Computed values

Within r2SCAN+rVV10, the ligand transfer F* + CH3COOH → CH3COO* + HF, which hands CH3COO to a top Li atom (originally bonded to 5 F) on (100) LiF (1.18 nm² surface cell) (remark: not checked against measurements; the ligand ends on another atom) is found to have a reaction energy (from the separated reactants to the separated products) of 0.58 eV. Within RPBE//rev-vdW-DF2, the reaction acac* → CH3CCHC(CH3)O* + O* on Al/Ru-terminated RuAl(110) (acac: acetylacetonate) (remark: not checked against measurements) is found to have a reaction energy (each species adsorbed separately) of -0.45 eV. Within PBE0-D3(BJ) on r2SCAN+rVV10 geometries, the reaction Si-O + CH3OH → Si-OCH3 + H-O of one molecule with one Si-O bond in amorphous SiOCN containing 11 atomic percent hydrogen (modeled as Si40O40N18C10H14) (for one 1.63 Å Si–O bond chosen for its low-energy transition state, attacked Si coordinated by 4 O, leaving O by 2 Si, Si–O–Si angle 156°) (remark: the same calculation in r2SCAN+rVV10 missed its lab check on reaction energies; the glass is a bond-switching model) is found to have a reaction energy (from the free gas and the empty glass, negative if favourable) of -0.83 eV. the elementary step Al(CH3CH(CH2)CH3)2I(ads) → Al(CH3CH(CH2)CH3)2(ads) + I(ads) on ZrAl3(110) (D0₂₃ structure, Al termination) was studied in RPBE//rev-vdW-DF2 (remark: this method puts whole depositions too far uphill), where its reaction energy (each species adsorbed separately) equals -0.37 eV. the splitting of surface-bound COOH into surface-bound CO and OH on the Si-terminated (210) face of HfSi (b shortest, a longest) was studied in r2SCAN+rVV10//rev-vdW-DF2 (remark: not checked against measurements), where its reaction energy (each species adsorbed separately) equals -1.01 eV. The etch step O2(g) → 2 O (each on 3 Ti) (O2 breaking its O-O bond) on bare TiN(111), ending in Ti (0.93 nm² cell) was studied in RPBE//r2SCAN+rVV10 (remark: not checked against measurements; its electronic state is in doubt; r2SCAN+rVV10's magnetism here may be an artefact), where its reaction energy (from the separated reactants to the product) equals -10.17 eV. the reaction Ru(C6H6)(chd)* → Ru(cyclo[CCHCHCHCHCH])(chd)* + H* on Ru(0001) precovered with 7.5 CO per nm² (1.59 nm² cell, chd: 1,3-cyclohexadiene) was studied in rev-vdW-DF2 (remark: this method puts whole depositions too far uphill; an adsorbate's ring lies on the surface, and has nearly left its metal), where its reaction energy (each species adsorbed separately) equals -1.54 eV. Within rev-vdW-DF2, N2H4* → NH2NH* + H* on Rh(211) precovered with 2.8 CH2CHCH2/nm² (surface cell area 1.07 nm²) (remark: not checked against measurements; the layer rearranges into a higher form than its reference, and a lower one may exist) is found to have a reaction energy (each species adsorbed separately) of -0.20 eV. Within HSE06-D3(BJ)//r2SCAN+rVV10 with a CCSD(T) cluster correction, the etch step (*C)3Si• + Cl2(g) → (*C)3SiCl + Cl(g) (the dangling bond taking Cl from Cl2) on 4H-SiC(0001) surface with each topmost Si atom terminated by one H atom (0.98 nm² surface cell) (remark: not checked against measurements; on the hexagonally stacked one of this polytype's two terraces; without the halogen atom's spin-orbit coupling) is found to have a reaction energy (from the separated reactants to the separated products) of -2.56 eV. the reaction Ir(acac)* + H* → Ir* + Hacac* on Ir(100) (Hacac: acetylacetone (enol), acac: acetylacetonate) was studied in r2SCAN+rVV10//rev-vdW-DF2 (remark: this method puts whole depositions too far uphill), where its reaction energy (each species adsorbed separately) equals 0.32 eV. Within HSE06-D3(BJ)//r2SCAN+rVV10, the reaction O-H* + O-Ni(acac)* → (O)2Ni* + Hacac (later ligand exchange; following O-H* + Ni(acac)2 → O-Ni(acac)* + Hacac; the grafted Ni is bonded to one O, one OH and one Si of the surface) on amorphous SiO2 with 4.1 OH per nm² (1.45 nm² cell) (remark: not checked against measurements; a second program differs on some of this step's energies; a structure isn't fully relaxed; its electronic state is in doubt; one patch of a glass that a learned potential made) is found to have a reaction energy (to the separated products) of 2.80 eV and a desorption energy of the gaseous product of 1.93 eV. CHCHCHCCH* dissociation into CHCCH* and C2H2* on the Co/Si-terminated CoSi2(110) surface was studied in RPBE//rev-vdW-DF2 (remark: not checked against measurements), where its reaction energy (each species adsorbed separately) equals 0.64 eV. the decomposition of surface-bound Al(C2H5)Cl to surface-bound AlCl and C2H5 on aluminum-terminated NiAl(100) was studied in RPBE//rev-vdW-DF2 (remark: this method puts whole depositions too far uphill), where its reaction energy (each species adsorbed separately) equals -0.60 eV. Within rev-vdW-DF2, the reaction cyclo[CH(SiI3)CHCHCHCH]* → cyclo[CH(SiI2)CHCHCHCH]* + I* on Si-terminated Mo5Si3(110) (remark: not checked against measurements) is found to have a reaction energy (each species adsorbed separately) of -1.87 eV. Within rev-vdW-DF2//r2SCAN+rVV10, the etch step (*N)SiF3 + CHF3(g) → *N(CHF2) + SiF4(g) (CHF3 breaking the last Si-N back bond; once the site has reacted with 2 HF) on F/NH-terminated a-Si3N4 (4.3 F/nm², 4.3 NH/nm²) (scission of the 1.67 Å bond at the Si with starting bonds Si-F 1.57, 1.58, 1.58 Å and Si-N 1.67 Å, in-plane cell area 1.16 nm²) (remark: not checked against measurements; its edge-sharing tetrahedra may be unusually reactive; one patch of a glass that a learned potential made; one site of one small amorphous model; the surface is metastable, as it has a lower form) is found to have a reaction energy (from the separated reactants to the separated products) of -0.62 eV, a reaction energy (from the separated reactants to the adsorbed products, before desorption) of -0.90 eV and a desorption energy of the gaseous product of 0.28 eV. the reaction NiCl2* + H* → NiCl* + HCl* on Si-terminated NiSi2(111) precovered with 7.8 H per nm² (1.15 nm² cell) was studied in RPBE//rev-vdW-DF2 (remark: this method puts whole depositions too far uphill; the layer rearranges into a higher form than its reference, and a lower one may exist; it may split as it lands; an adsorbed state may be short-lived), where its reaction energy (each species adsorbed separately) equals 0.07 eV. Within RPBE//rev-vdW-DF2, the elementary step Hf(NH₃)F₄* → Hf(NH₃)F₃* + F* at the Hf/N-terminated (100) surface of HfN (remark: this method puts whole depositions too far uphill) is found to have a reaction energy (each species adsorbed separately) of 0.47 eV. The reaction Cl* + H* → HCl(g) (recombinative desorption) at two top atoms that face each other across a trough (In-Cl and N-H) on otherwise clean InN(10-10) surface (1.61 nm² surface cell) was studied in RPBE//r2SCAN+rVV10 (remark: not checked against measurements), where its reaction energy (to the separated products) equals 2.51 eV. the reaction CH2CHCH* → CH2CHC* + H* on Pt(111) was studied in r2SCAN+rVV10//rev-vdW-DF2 (remark: not checked against measurements), where its reaction energy (each species adsorbed separately) equals -0.28 eV. SiH2Br2* → SiHBr2* + H* on Si-terminated ZrSi2(021) (c < a < b) was studied in optB88-vdW//rev-vdW-DF2 (remark: not checked against measurements), where its reaction energy (each species adsorbed separately) equals -1.18 eV. CH3NH2* dissociation into CH3* + NH2* on ScSi(010) with a mixed Sc/Si termination (c < a < b) was studied in rev-vdW-DF2 (remark: not checked against measurements), where its reaction energy (each species adsorbed separately) equals -1.12 eV. dissociation of adsorbed SiH2I2 into SiH2I* and I* on Si-terminated TaSi2(10-12) bearing 7.9 CH3 per nm² (surface cell area 1.53 nm²) was studied in RPBE//rev-vdW-DF2 (remark: not checked against measurements; the surface itself rearranges; an adsorbed state may be short-lived; it may split as it lands; the layer rearranges into a higher form than its reference, and a lower one may exist; the layer has a lower arrangement that the search missed), where its reaction energy (each species adsorbed separately) equals 0.75 eV. Within ωB97M-V//r2SCAN+rVV10, the ligand transfer F* + AlCl(CH3)2 → Cl* + AlF(CH3)2, which hands Cl to a top Zr atom (originally bonded to 5 F and 3 O; already with 2 Cl in place of as many F) on fluorinated monoclinic ZrO2(-111), with 18.0 F per nm² (1.33 nm² cell) (remark: not checked against measurements; the ligand ends on another atom; the starting surface has a lower form; the surface is metastable, as it has a lower form) is found to have a reaction energy (from the separated reactants to the separated products) of 0.13 eV and a desorption energy of the gaseous product of 1.17 eV. the reaction HCOOH* + I* → HCOO* + HI* on Mo(321) precovered with 5.4 I per nm² (1.11 nm² cell) was studied in optB88-vdW//rev-vdW-DF2 (remark: not checked against measurements; the layer rearranges into a higher form than its reference, and a lower one may exist), where its reaction energy (each species adsorbed separately) equals 0.30 eV. Within rev-vdW-DF2//r2SCAN+rVV10, the etch step F2(g) → 2 F (together on a further Si), with the surface's Si-Si and Si-H parted, and Si-H formed (the first reaction of F2 near the Si-Si dimer bond of (*Si)2(*SiH)SiF) on (2×1) Si(100) with H on every dimer atom, one each (1.18 nm² surface cell) (remark: not checked against measurements; other bonds change too) is found to have a reaction energy (from the separated reactants to the product) of -7.13 eV. Si3H8* → SiH3SiHSiH3* + H* on the Si-terminated tetragonal MoSi2(112) surface with 2.4 (CH3)3CN/nm² preadsorbed (surface cell area 1.65 nm²) was studied in r2SCAN+rVV10//rev-vdW-DF2 (remark: not checked against measurements; the layer rearranges into a higher form than its reference, and a lower one may exist), where its reaction energy (each species adsorbed separately) equals -1.09 eV. Within PBE0-D3(BJ) on r2SCAN+rVV10 geometries, the reaction Al-N + H2 → Al-H + H-N of one molecule with one Al-N bond in Al3O3N (amorphous) (typical-bond average, N = 3) (remark: the same calculation in r2SCAN+rVV10 missed its lab check on reaction energies; a learned potential made the glass; the search is unsure in glasses with a metal; at some sites the attacked bond doesn't fully break) is found to have a reaction energy (from the free gas and the empty glass, negative if favourable) of 1.71 eV. the surface reaction HCO_ads → CH_ads + O_ads on Ti5Si3(0001), Si/Ti termination was studied in optB88-vdW//rev-vdW-DF2 (remark: not checked against measurements; the program warned about an electronic state; an adsorbed atom has sunk below the surface), where its reaction energy (each species adsorbed separately) equals -2.64 eV. The etch step (*NH)(*O)Si(OH)2 + H2O(g) → (*O)Si(OH)3 + *NH2 (H2O breaking the Si-N back bond; once the site has reacted with 1 H2O) on amorphous Si2N2O with 1.7 NH2, 3.4 OH and 3.4 NH per nm² (at the Si that starts bonded to O at 1.62, O at 1.63, O at 1.66 and N at 1.71 Å, whose 1.71 Å bond breaks, 1.18 nm² cell) was studied in rev-vdW-DF2//r2SCAN+rVV10 (remark: not checked against measurements; its edge-sharing tetrahedra may be unusually reactive; one patch of a glass that a learned potential made; one site of one small amorphous model; the surface is metastable, as it has a lower form), where its reaction energy (from the separated reactants to the product) equals 0.86 eV. Within optB88-vdW//rev-vdW-DF2, the surface reaction Ta(CH3O)5(NH3)* → Ta(CH3O)5* + NH3* on the N termination of ε-phase TaN(10-11) (remark: this method puts whole depositions too far uphill) is found to have a reaction energy (each species adsorbed separately) of -1.26 eV. The reaction SiHCl* → SiH* + Cl* (decomposition of an adsorbed fragment; the group's Cl moves to a surface Ge atom that is two bonds from its site) bridging the two atoms of one dimer (Ge and Ge) on otherwise clean Si(001)-2×1, with its top layer of Ge (2.36 nm² cell) was studied in RPBE//r2SCAN+rVV10 (remark: not checked against measurements; other bonds change too), where its reaction energy equals 0.54 eV. Within ωB97M-V//r2SCAN+rVV10, the etch step *GaCl2 + *N + HF(g) + HF(g) → *GaCl2-F + *N-H + HF(g), where F is shared with Ga and Ga (HF splitting its H-F bond over GaCl2 and N, with a second HF as the proton's relay) on GaN(0001) with 75 % Cl coverage relative to top-layer Ga (1.05 nm² surface cell) (remark: not checked against measurements; other bonds change too; the polar slab has an unscreened field; the product isn't quite the equation's) is found to have a reaction energy (from the separated reactants to the separated products) of 0.70 eV and a reaction energy (from the separated reactants to the adsorbed products, before desorption) of 0.64 eV.